Computed values

According to r2SCAN meta-GGA, Si segregant at the N-terminated Ru(0001)/TiN(111) coincidence interface (areal solute density 1/1.01 nm⁻², commensurate 16:13 surface cells, θ = 13.9°, ε(TiN) = 0.3%, 0.3%) (remark: not checked against measurements; an idealized interface, with no sites tried inside the TiN) has a solute free-surface segregation energy, Ru fracture surface vs bulk Ru substitutional site (negative if favourable) of -1.13 eV.
According to ωB97M-V//ωB97X-D3(BJ), the gas-phase dissociation IrO2F2 → IrOF2 + O (remark: not checked against measurements) has an energy required to break the bond at T = 0 K of 2.89 eV.
According to r²SCAN+rVV10, a 5-atom Mo cluster on hydroxylated monoclinic HfO2(-111), with 2.3 terminal OH and 2.3 bridging OH per nm² (lowest-lying isomer found, unreacted with the support) (remark: this method missed its lab check; rests on an intact structure that is metastable against reacting with the surface) has a −E_form per atom of the adsorbed cluster, relative to isolated adatoms (positive = stable) of 2.07 eV, a dissociation energy for loss of one atom as an isolated adatom of 2.74 eV, a per-atom energy with the bulk metal as zero of 2.60 eV, an average energy per atom needed to remove all atoms of the cluster from the surface to vacuum as free atoms of 3.39 eV and a ΔE of fission into supported clusters of size 3 and 2 of 3.14 eV.
According to RPBE//rev-vdW-DF2, the reaction Rh(hfac)* + O* → Rh(CF3C(O)CC(CF3)O)* + OH* on Rh(111) (hfac: hexafluoroacetylacetonate) (remark: this method puts whole depositions too far uphill) has an energy of reaction with all species adsorbed separately of 0.36 eV.
At the LAK ΔSCF on r²SCAN geometries level, an O atom (bonded to 1 Al at 1.73 Å and 1 Ta at 1.85 Å with an angle of 129°; 1.9 Å into the amorphous Al2O3 from the electrode's outer plane) in a stack of sandwich of non-crystalline Al2O3 between TaN(001) slabs (oxygen content raised by 4.8 atoms per nm²) (remark: atoms' shifts narrowly missed their lab check; one small model of the interface; the stack has a lower, rebuilt form; the shift's zero is unsure by a few tenths of an eV) shows an O 1s core-electron binding energy shift (ΔCEBE), zeroed at the mean for amorphous Al2O3 lying 3 to 5.5 Å from the metal of -1.54 eV.
According to harmonic transition-state theory on rev-vdW-DF2, the elementary step COOH* → CO2* + H* on the Si-terminated (011) surface of PtSi (axes b < a < c) (remark: this method missed its lab check on barriers) has a log₁₀ of the forward rate constant k_f (s⁻¹) at 200 °C of 5.9, a log₁₀ of the forward rate constant k_f (s⁻¹) at 300 °C of 6.8, a log₁₀ of the forward rate constant k_f (s⁻¹) at 400 °C of 7.5 and a log10 of the reverse reaction rate per site in s⁻¹ at unit coverages and 300 °C of 1.9.
According to HSE06 hybrid DFT, the Au-Cd compound Au3Cd (Pm-3m) (remark: not checked against measurements) has a combined area of the spin-up and spin-down Fermi surfaces of 34.4 Å⁻², an average carrier speed at the Fermi level of 15.6 ×10⁵ m/s and a Fermi-level DOS per atom of 0.249 states/(eV atom).
According to a collision-limit estimate on ωB97M(2)//PBE0-D3(BJ), the gas-phase reaction [Pb(OtBu)2]2 → 2 Pb(OtBu)2 (remark: not checked against measurements) has a log₁₀ of the upper-bound high-pressure-limit rate coefficient in s⁻¹ at 200 °C of 0.8, a log₁₀ of the upper-bound high-pressure-limit rate coefficient in s⁻¹ at 300 °C of 4.2 and a log₁₀ of the upper-bound high-pressure-limit rate coefficient in s⁻¹ at 400 °C of 6.7.
According to scalar-relativistic LDA, an isolated pair of neutral Fe and Sn atoms (lowest electronic state found, relative to the separate atoms) (remark: not checked against measurements) has an interatomic potential at 1.3 Å of 38.21 eV, an interatomic potential at 1.4 Å of 23.85 eV, an interatomic potential at 1.5 Å of 14.23 eV, an interatomic potential at 1.6 Å of 7.966 eV, an interatomic potential at 1.8 Å of 0.897 eV and an interatomic potential at 2 Å of -2.108 eV.
According to PBE0-D3(BJ)//ωB97X-D3(BJ), cleavage of the Hf(NH2)2–Cl bond in gas-phase HfCl(NH2)2 (remark: not checked against measurements; the spin-orbit correction may lower a closed shell slightly too much) has an energy required to break the bond at T = 0 K of 5.33 eV.
According to a collision-limit estimate on r²SCAN-D4//PBE0-D3(BJ), the gas-phase reaction CoCp(CO)(N2) → CoCp(N2) + CO (remark: not checked against measurements; a ground state's spin is unsure) has a log₁₀ of the upper-bound high-pressure-limit rate coefficient in s⁻¹ at 200 °C of -0.3, a log₁₀ of the upper-bound high-pressure-limit rate coefficient in s⁻¹ at 300 °C of 3.0 and a log₁₀ of the upper-bound high-pressure-limit rate coefficient in s⁻¹ at 400 °C of 5.3.
At the RPBE//rev-vdW-DF2 level, the reaction CH3OH* + Cl* → CH3O* + HCl* on Ir(111) precovered with 7.8 Cl per nm² (1.03 nm² cell) (remark: not checked against measurements; the layer rearranges into a higher form than its reference, and a lower one may exist; the search may have missed a lower arrangement of the layer) shows an energy of reaction with all species adsorbed separately of 0.51 eV.
According to harmonic transition-state theory on optB88-vdW//rev-vdW-DF2, CH3N(C)CH* → CH3NC* + CH* on Co(0001) (remark: the same calculation in rev-vdW-DF2 missed its lab check on barriers) has a log₁₀ of the forward rate constant k_f (s⁻¹) at 200 °C of 9.3, a log₁₀ of the forward rate constant k_f (s⁻¹) at 300 °C of 10.0, a log₁₀ of the forward rate constant k_f (s⁻¹) at 400 °C of 10.5 and a log10 of the reverse reaction rate per site in s⁻¹ at unit coverages and 300 °C of 2.2.
According to r²SCAN ΔSCF, an In atom (with a share of the trapped electrons; neighbours O at 2.10, 2.25, 2.42 and 2.45 Å; nearest metal Ga at 2.66 Å; 3.48 Å from the defect) at interstitial H (charge -1; as a hydroxyl; nearest metals Ga at 2.4 Å, Zn at 2.5 Å, Zn at 2.9 Å, Zn at 2.9 Å and Ga at 3.1 Å) in InGaZnO4 (amorphous, quench rate = 3 K/ps) (remark: not checked against measurements; a learned potential made the glass; metals trap two of the electrons, and in HSE06 such forms are almost never as stable as charge +1; without the cell's charged background, about 0.2 eV higher per unit of positive charge) has an In 3d core-level shift (CLS) from the mean In binding energy in the pristine film of -0.43 eV.
According to LDA on r²SCAN+rVV10 geometries, a TiN(001)/P4mm-BaTiO3(001)/TiN(001) capacitor under short-circuit boundary conditions (17 cation planes thick, ending in TiO2, rock-salt TiN strained to fit the film, abrupt single-domain model) (remark: the same calculation in HSE06 missed its lab check; the electrode is strained by up to 6.1%; carriers spilled into the film in r2SCAN+rVV10, so barriers and fields reflect a pinned band edge, not the interface) has a conduction-band offset from the electrode Fermi level (P away from the interface) of -0.09 eV, an electron barrier Φ_e at the interface with positive bound polarization charge of -0.28 eV, a hole SBH at the interface on the tail side of the polarization vector of 1.86 eV and a hole Schottky barrier height with polarization pointing toward the interface of 2.04 eV.
According to HSE06-D3(BJ)//r²SCAN+rVV10, the etch step (*Si)Si(OH)3 + H2O(g) + H2O(g) → *SiH + H2O(g) + Si(OH)4(g) (H2O breaking the last Si-Si back bond, with a second H2O as the proton's relay; once the site has reacted with 2 H2O) on Si(111), with one H on each top Si atom (1.15 nm² cell) (remark: its k-points omit Γ, so the gap may be too wide; may include the relief of strain in an etched pit) has a theoretical gap between the highest occupied and lowest unoccupied levels of the thin slab, surface states included, after the step and loss of any gaseous product of 1.93 eV, a slab HOMO energy vs. vacuum after reaction, with any gas-phase product removed of -5.30 eV and a vacuum-referenced energy of the slab's lowest unoccupied state after reaction and desorption of any volatile product of -3.38 eV.
At the r²SCAN with HSE06 band edges level, K on Ge's site in diamond-cubic Ge (Fd-3m) (with the pure elements as reservoirs) (remark: an unsure finite-size correction; not converged with the cell's size; not checked against measurements) shows an energy of defect formation with the Fermi level at the gap centre of 3.50 eV and a favored charge state for the Fermi level at the gap center of -1 e.
According to r²SCAN+rVV10//rev-vdW-DF2, the decomposition of surface-bound SiCl2OCH3 to surface-bound CH3O and SiCl2 on silicon-terminated TaSi2(10-12) (remark: not checked against measurements) has an energy of reaction with all species adsorbed separately of 0.32 eV.
At the scalar-relativistic r²SCAN level, a neutral Cd atom interacting with a neutral Au atom in vacuum (lowest state found, referenced to the free atoms) (remark: not checked against measurements) shows an interatomic potential at 0.4 Å of 8354.0 eV, an interatomic potential at 0.45 Å of 5816.1 eV, an interatomic potential at 0.5 Å of 4180.0 eV, an interatomic potential at 0.6 Å of 2316.8 eV, an interatomic potential at 0.7 Å of 1334.6 eV and an interatomic potential at 0.8 Å of 787.9 eV.
At the RPBE//rev-vdW-DF2 level, the dissociation of adsorbed (CH3)3CN into adsorbed CH3C(CH2)(CH3)N and H on Mo/N-terminated β-Mo2N(001) (remark: not checked against measurements) shows an energy of reaction with all species adsorbed separately of 0.13 eV.
At the one-shot HSE06 on r²SCAN+rVV10 orbitals and geometries level, an unsupported 6-cation-layer (001) slab cleaved from ferroelectric o-Hf0.5Zr0.5O2 (Pca21) (c is the polar axis, cation planes alternate between Hf and Zr, top and bottom surfaces each gain 1 HF per cell (26 Å²), face names follow the as-cut polarization) (remark: not checked against measurements; the film left that phase as it relaxed, and what it became depends on the search) shows a surface excess energy per unit area relative to the parent crystal and gaseous HF at 0 K, averaged over both sides of 0.353 J m⁻² and an E_form from bulk monoclinic P21/c and free molecular HF at 0 K of 163.8 meV per cation.
At the r²SCAN+rVV10 level, the reaction Si-CH3 + HBr → Si-Br + CH4 of one molecule with one Si-CH3 bond in organosilicate glass (SiCOH) with CH3/Si = 2/3 (Si27C18O45H54 model) (pre-reaction complex at one 1.85 Å Si–C bond chosen for a low-energy transition state, attacked Si bonded to 3 O and 1 C, leaving C bonded to 3 H and 1 Si at 110°, 111° and 112° to that bond) (remark: the glass is a bond-switching model) shows a Si(attacked)–C(leaving) distance of 1.85 Å, a Si–Br distance (attacked atom to the molecule's Br) of 4.02 Å, a separation of the migrating hydrogen from the molecule-derived bromine of 1.44 Å and a C(leaving)–H(transferred) distance of 3.46 Å.
At the harmonic transition-state theory on RPBE//rev-vdW-DF2 level, the reaction Ir(C2H4)2(Cp)* → Ir(cyclo[CCHCHCHCH])(C2H4)2* + H* on Si-terminated IrSi(011) (axes b < a < c) (remark: an adsorbed state has a lower form, perhaps behind a barrier; the reactant is unbound in this method, so this means little) shows a log₁₀ of the forward rate constant k_f (s⁻¹) at 200 °C of 4.4, a log₁₀ of the forward rate constant k_f (s⁻¹) at 300 °C of 5.8 and a log₁₀ of the forward rate constant k_f (s⁻¹) at 400 °C of 6.8.
According to ωB97M-V//PBE0-D3(BJ), the gas-phase reaction SbMe2Cl → SbMe2 + Cl has a bond-breaking enthalpy at 298 K of 348.1 kJ/mol, a ΔG (298 K, 1 bar) of 310 kJ/mol, a ΔG (500 K, 1 bar) of 284 kJ/mol and a ΔG (700 K, 1 bar) of 258 kJ/mol.
At the ωB97M-V//ωB97X-D3(BJ) level, the gas-phase dissociative ionization e⁻ + SbFBr → SbF⁺ + Br + 2 e⁻ (remark: not checked against measurements) shows a thermochemical threshold at 0 K of 11.29 eV.
According to HSE06 hybrid DFT, La,Sc-codoped polar orthorhombic (Pca2_1) HfO2 with La on 6.25% and Sc on 6.25% of the cation sites and compensating vacancies on 3.12% of the O sites (σ = 0, Hf28La2Sc2O62 SQS (one configuration), monodomain, direction 1 = longest axis, direction 3 = +P defined from the fluorite structure) (remark: not checked against measurements) has a second-order elastic constant C44 of 86 GPa, a second-order elastic constant C55 of 68 GPa and a second-order elastic constant C66 of 105 GPa.
According to HSE06 on r²SCAN geometries, a Ga atom (bonded to 5 O at 1.86 to 2.15 Å) in amorphous Ga2O3 (defect-free, quenched sample 4) (remark: such values missed their lab check; a learned potential made the glass) has a gallium-71 quadrupolar coupling C_Q of -12.2 MHz.
At the PBE0-D3(BJ)//ωB97X-D3(BJ) level, the dissociative attachment process e + MoO2Cl2 → Cl⁻ + MoO2Cl in the gas phase (remark: not checked against measurements) shows a thermochemical threshold at 0 K of 0.69 eV.
At the GGA-PBEsol level, silicon on the titanium site at the prism-plane a-type edge dislocation in Ti (P6_3/mmc) (1/3⟨11-20⟩(1-100) slip system, line direction ξ = [0001], 1 defect per 9.2 Å of line length) shows a shortest interatomic distance to Si in the bulk crystal of 2.77 Å and a Löwdin partial charge of Si in bulk material of -0.66 e.
According to RPBE//r²SCAN+rVV10, NH3 adsorbed on bare ruthenium(0001) (A = 1.01 nm² per cell) (remark: not checked against measurements) has an adsorption energy for molecular (undissociated) adsorption, negative if favorable of -0.63 eV.
At the ωB97M-V//r²SCAN+rVV10 level, the reaction [C4H9S]* + Hf(NMe2)4 → NMe2* + [C4H9S]Hf(NMe2)3 (Hf(NMe2)4 = tetrakis(dimethylamido)hafnium) at a full inhibitor layer of butanethiol (bound by BuSH → C4H9S* + H*; 0.7 per nm²) on dehydrated amorphous SiO2 with 1.4 free OH groups per nm² and strained, exposed Si atoms (A = 1.45 nm² per cell) (remark: not checked against measurements; one patch of a glass that a learned potential made; the slab has a lower form) shows a reaction energy from the separated reactants to the adsorbed products of -1.21 eV.
At the r²SCAN with semicore states level, an In atom (bonded to 5 O at 2.02 to 2.22 Å) in indium gallium oxide (amorphous, 2 In per 1 Ga) (sample 1, generated by quenching, no defect introduced) (remark: such values missed their lab check, which had only other elements; a learned potential made the glass) shows a ¹¹⁵In quadrupole coupling C_Q (eQV_zz/h) of 309 MHz.